DFT results

Task: estimate the LAK result for BiTaN2S in P-6m2.
Answer: density of states within about 0.4 eV of the Fermi level 0.105 states/eV per atom

Q: What does PW91 give for the (0001) surface plane of rhombohedral yttrium oxide (Y2O3) in R-3c, rhombohedral (5.1 Å thin film)?
A: The electron affinity is 1.49 eV.
Experiment gives Y2O3 (Ia-3) an electron affinity of 1.84 eV.

Task: estimate the LDA result for the (010) surface plane of orthorhombic ordered Mg0.8Zn0.2O in Immm, orthorhombic (8.4 Å thin film).
Answer: electron affinity 2.52 eV

Q: What does PBE+D3(BJ) give for a 2D sheet of trigonal HfZrTiSe6 in P312, trigonal (2-layer stack) (remark: doubtful)?
A: The density of states within about 0.2 eV of the Fermi level is 0.111 states/eV per atom.

Q: What does PBEsol give for monoclinic RuPd2NiSi8 in Cm, monoclinic?
A: The density of states within about 0.4 eV of the Fermi level is 0.243 states/eV per atom.

Task: estimate the optB88-vdW result for the (11-20) surface plane of rhombohedral lithium gallium selenide (LiGaSe2) in R3m, rhombohedral (8.1 Å thin film) (remark: doubtful: it includes the strain energy of another functional's geometry).
Answer: surface energy 0.40 J/m²

Q: What does PET-OMat-S (machine-learned potential) give for AgCuAl3 in P3m1?
A: The lowest optical phonon at the zone centre (negative if imaginary) is 87.16 cm⁻¹.

Task: estimate the PBE result for a neutral O interstitial in orthorhombic LiH2OBr in Cmcm, orthorhombic (supercell of 40 atoms).
Answer: calculated widest gap near the Fermi level 2.524 eV and calculated gap between filled and empty levels 2.524 eV

Q: What does PBE give for the (110) surface of TiVSi4 in F222 (4.1 Å film)?
A: The work function is 3.90 eV.

Task: estimate the PBEsol result for a neutral vacancy on the La sublattice (site 2 of 2) in cubic lanthanum oxide in Ia-3, cubic (supercell of 40 atoms).
Answer: net spin moment of the cell 3 μB and largest spin moment on one atom 0.174 μB

Q: What does HSE06 give for cubic aluminum nitride (AlN) in F-43m, cubic?
A: The calculated band gap is 4.58 eV.
Measurements on it find a band gap of 5.34 eV (zincblende).

Task: estimate the PBEsol result for monoclinic ordered Hg0.75Mg0.25S0.75Se0.25 in Pm, monoclinic.
Answer: volume 25.6 Å³ per atom

Task: estimate the PET-OMat-S (machine-learned potential) result for a neutral Bi-on-Sb antisite (site 1 of 3) in a sheet of BiSb3Se6 (20-atom cell, from the pure elements).
Answer: defect formation energy -0.31 eV

Task: estimate the rev-vdW-DF2 result for monoclinic Sn3S2 in P2_1/m, monoclinic.
Answer: lattice constant a 7.653 Å, lattice constant b 4.049 Å, lattice constant c 8.746 Å, density 5.270 g/cm³, mean distance to the nearest neighbour 2.702 Å and β of the conventional cell 102.2 °

Task: estimate the PBE result for Ga substituting for Al in MnAl2O4 in I41/amd (1 in 8).
Answer: lattice constant a 5.865 Å, lattice constant c 8.293 Å, mean distance from the doped site to its 6 nearest neighbours 2.018 Å and change in volume per atom 1.227 %

Q: What does PBEsol give for the (010) surface plane of monoclinic BiInS3 in P2_1/m, monoclinic (7.7 Å thin film)?
A: The ionization potential is 5.66 eV.

Q: What does SevenNet-0 (machine-learned potential) give for trigonal HfZr2N3 in P-3m1, trigonal?
A: The shear modulus (Hill average) is 97.66 GPa, the Young's modulus (Hill average) is 261.2 GPa, the elastic constant C11 is 392.5 GPa, the elastic constant C12 is 195.9 GPa, the elastic constant C13 is 217.0 GPa and the elastic constant C33 is 363.6 GPa.

Task: estimate the LDA result for Pt6NiIrSi8 in Cm.
Answer: density of states within about 0.4 eV of the Fermi level 0.253 states/eV per atom

Task: estimate the PBEsol result for a neutral O interstitial in TaNb2N3 in P-6m2 (under +1.5% of biaxial strain in the (0001) plane, 24-atom cell).
Answer: largest shift of a host atom 0.121 Å

Q: What does PBEsol give for Y on the Ba site in tetragonal HgBa2CuO4 in P4/mmm, tetragonal (on 1 of 8 sublattice sites)?
A: The lattice constant a is 3.859 Å, the lattice constant c is 9.328 Å, the mean distance from the doped site to its 8 nearest neighbours is 2.453 Å and the change in volume per atom is -2.836 %.

Q: What does r2SCAN give for the (0001) surface plane of rhombohedral Mo2As2O in R-3m, rhombohedral (18.9 Å thin film)?
A: The work function is 4.80 eV.

Task: estimate the PBEsol result for orthorhombic NbTi3Si4 in Pmmm, orthorhombic ((001) biaxial strain ε_∥ = +1%, ordered-cell indexing).
Answer: lattice constant a 3.584 Å, lattice constant b 4.355 Å and lattice constant c 7.492 Å

Task: estimate the r2SCAN result for Al on the Ge site (next to 4 Ge) in tetragonal ordered Ge0.75Sn0.25 in P-4m2, tetragonal (8.33% Al doping).
Answer: lattice constant a 4.176 Å, lattice constant c 5.924 Å, mean distance from the doped site to its 4 nearest neighbours 2.479 Å and change in volume per atom 0.274 %

Q: What does PBEsol give for the (001) surface plane of orthorhombic Mg6SiSn2 in Immm, orthorhombic (14.0 Å thin film)?
A: The surface energy is 0.70 J/m².

Q: What does HSE06@PBE give for the (100) surface plane of tetragonal SrCdSbF in P4/nmm, tetragonal (6.6 Å thin film)?
A: The calculated smallest direct gap is 0.643 eV.

Task: estimate the PBEsol result for the (001) surface plane of orthorhombic nickel germanide (11.7 Å thin film).
Answer: density of states within about 0.2 eV of the Fermi level 0.484 states/eV per atom

Q: What does HSE06@PBE give for neutral S on the Se site (site 2 of 3) in trigonal ordered InSe0.75S0.25 in P3m1, trigonal (supercell of 32 atoms)?
A: The calculated widest gap near the Fermi level is 1.077 eV and the calculated gap between filled and empty levels is 1.077 eV.

Q: What does WC give for a (110)-cut slab of ruthenium aluminide (RuAl) (thickness ~11 Å, Ta replacing the outermost Al atoms) (remark: doubtful)?
A: The density of states within about 0.2 eV of the Fermi level is 0.695 states/eV per atom.

Q: What does PBEsol give for the (110) surface of AgSe in F-43m (10.3 Å film)?
A: The work function is 5.81 eV.

Task: estimate the PBEsol result for a (010)-cut slab of ordered Sc0.25In0.5Al0.25N (around 8 Å in thickness, indices relative to the ordered structure's axes, outermost N exchanged for P).
Answer: mean distance to the nearest neighbour 2.018 Å, height between the outermost atoms 8.446 Å and distance from a replaced site to the nearest atom of the rest of the film 2.356 Å

Task: estimate the PBEsol result for the (010) surface plane of orthorhombic titanium monosilicide (TiSi) in Cmmm, orthorhombic (4.1 Å thin film).
Answer: density of states within about 0.2 eV of the Fermi level 0.529 states/eV per atom

Task: estimate the r2SCAN result for the (100) surface plane of orthorhombic MgAlB4 in Immm, orthorhombic (4.6 Å thin film).
Answer: surface energy 2.75 J/m²